DFT results

| formula | symmetry | case | method | remark | result |
|---|---|---|---|---|---|
| Ir | Fm-3m | in tension along [100], other stresses relaxed | r2SCAN | past the first instability in r2SCAN | true tensile stress at 27.5% strain 51.0 GPa; true tensile stress at 30% strain 50.1 GPa |
| B-O5Ta2 | - | S substituting for O, on the 4e site with 2 Ta neighbours at a mean 1.91 Å, in the growth that favours it most, with chemical potentials relative to the elements of -0.18 eV for S and -3.04 eV for O | r2SCAN with HSE06 band edges | not checked against measurements | E_f(q = +4, EF = E_VBM) -6.47 eV; E_f(q = +3, EF = E_VBM) -4.19 eV; E_f(q = +2, EF = E_VBM) -2.76 eV; E_f(q = +1, EF = E_VBM) -0.65 eV; E_f(q = 0, EF = E_VBM) 1.27 eV; defect formation energy at mid-gap 1.27 eV |
| clean amorphous InGaZnO4 surface | - | surface O atom (bonded to Ga, In and Zn; 2.5 Å below the adsorbate-free surface's top heavy atom) beside reacted ZnMe2 (split into CH3Zn (on O) and CH3 (on In)), coverage 0.86 per nm² | HSE06 ΔSCF on r2SCAN+rVV10 geometries | its lab check passed, but had no case like this; one small patch, and a learned potential made the glass; other products may be lower | oxygen 1s ionisation energy referred to the adsorbate-free surface's vacuum level after calibration against a single measured line 536.03 eV; O 1s binding energy shift relative to the substrate peak -0.02 eV |
| clean (110) surface of tungsten | - | Cl atom (bonded to Mo, and to 2 W of the surface) of intact adsorbed MoO2Cl2, coverage 0.88 per nm² | RPBE ΔSCF on r2SCAN+rVV10 geometries | not checked against measurements; partly dissociated, with a bond stretched by over 18%; at best metastable, as a reacted form is lower | ΔBE(Cl 2p3/2) vs. Cl bonded to Mo in MoO2Cl2(g) (adsorbate-free surface work function Φ added) -2.65 eV |
| slab model of the orthorhombic Pbcn HfO2 (101) surface (free-standing, 8 cation layers) | - | indexed on a 4.9 × 5.7 × 5.2 Å cell, bare | HSE06 on r2SCAN+rVV10 geometries | this method missed its lab check; the k-mesh can miss a band edge | ionization energy from the bulk VBM averaged over both surfaces 7.92 eV |
| pseudomorphic Cu on Rh(111) | - | - | r2SCAN+rVV10 | this method missed its lab check on wetting; the slab's magnetism may be an artefact | energy per atom to add ML 1, referenced to strain-free bulk metal (negative if wetting) -0.13 eV; incremental formation energy per atom of layer 2 vs. unstrained bulk metal -0.01 eV; incremental formation energy per atom of layer 3 vs. unstrained bulk metal 0.06 eV; Δγ for the first monolayer, bulk-metal reference -0.34 J m-2; Eb(1 ML) = (E_slab + N E_atom − EML/slab)/N 4.27 eV; energy cost per atom of placing the first monolayer in the second layer, with the substrate's top layer above it 0.24 eV |
| reaction of adsorbed cyclo[C(CH2CH3)CCHCHCH] with adsorbed O to adsorbed cyclo[C(CHCH3)CCHCHCH] and OH on Ru(10-15) | - | - | rev-vdW-DF2 | this method missed its lab check | ΔE‡ from the separately adsorbed reactants 1.21 eV |
| wurtzite Al0.67Sc0.33N with Ca on 2.08% of the cation sites and Ti on 2.08% of the cation sites | - | stress-free, one quasi-random Al30Sc16TiCaN48 cell | HSE06 | the same calculation in r2SCAN+rVV10 missed its lab check | optical dielectric constant normal to the c-axis 4.82; high-frequency relative permittivity ε∞ along c 5.06 |
| gaseous AlMe(OH) | - | name: hydroxo(methyl)aluminium | ωB97M-V//ωB97X-D3(BJ) | - | ΔE_relax (cation, neutral geometry → cation geometry) -0.88 eV; ΔE_relax (anion, neutral geometry → anion geometry) -0.23 eV |
| zinc blende Al0.83Sc0.17N doped with 2.08% Gd on the cation sites | - | stress-free, one quasi-random Al39Sc8GdN48 cell | r2SCAN+rVV10 | not checked against measurements | cell length a 4.468 angstrom |
| α-AlF3, (11-20) surface | - | reaction Al* + 3 F* + HNMe2(g) → Al vacancy + AlF2(NMe2)(g) + HF(g) at a top Al atom (originally bonded to 5 F), 1.39 nm² cell | rev-vdW-DF2//r2SCAN+rVV10 | r2SCAN+rVV10 missed its lab check on which materials etch | net reaction energy per atom removed 4.37 eV |
| pair of neutral Mg and Tc atoms in vacuum | - | lowest electronic state found, relative to the separate atoms | scalar-relativistic MP2 | not checked against measurements | pair interaction energy at an interatomic distance of 2.4 Å 0.157 eV |
| amorphous In2O3 | - | O atom (neighbours In at 2.16 Å (which has 5 O), In at 2.16 Å (5 O), In at 2.23 Å (5 O), In at 2.28 Å (5 O); 2.29 Å from the defect) at an O vacancy (charge +2; the missing O was bonded to 4 In; nearest metals In at 2.2 Å, In at 2.4 Å, In at 2.4 Å, In at 2.7 Å and In at 4.0 Å), 1 eV broadening, energy scale calibrated to ZnO's measured peak | r2SCAN with half a core hole | not checked against measurements; a learned potential made the glass | O K-edge absorption cross section at the 1st of 2 peaks 1.28 Mb; O K-edge XAS intensity at the top of peak 2 of 2 (as a cross section) 0.86 Mb |
| alpha-quartz O2Si | P3_221 | vacancy-Al pair (V_O–Al_Si), charge 0, spin 1/2, about C1 symmetry, nucleus: O with 2 Si at 1.60 to 1.62 Å, 1.6 Å from the atom with the most spin, the higher in isotropic coupling's size of 2 such | r2SCAN on HSE06 geometries | this charge is never the stable one | oxygen-17 quadrupole coupling constant (QCC) -5.28 MHz; net spin within the atom's Voronoi cell 0.057 electrons |
| clean (100) surface of silicon with buckled dimers in a p(2×2) arrangement | - | one impact of a neutral 5 eV F atom, incident along the normal, on a line that passes 1.79 Å from Si at the top and 0.84 Å from Si 1.4 Å below the top, slab at 0 K, depths below the host's highest atom, negative above it | r2SCAN molecular dynamics | one trajectory, not a mean | depth of the projectile at t = 39.1 fs 0.30 angstrom; depth of the projectile at t = 48.7 fs 0.80 angstrom; depth of the projectile at t = 71.9 fs 1.62 angstrom; depth of the projectile at t = 105.4 fs 1.83 angstrom; depth of the projectile at t = 171.1 fs 1.98 angstrom; depth of the projectile at t = 243.1 fs 2.75 angstrom |
| reaction Ti(CH3CH(CH3)O)2* → Ti(CH3CH(CH3)O)* + CH3CH(CH3)O* on Al-terminated Al3Ti(110) | - | - | rev-vdW-DF2 | this method missed its lab check; the program warned about an electronic state | activation energy from the adsorbed reactant 1.13 eV |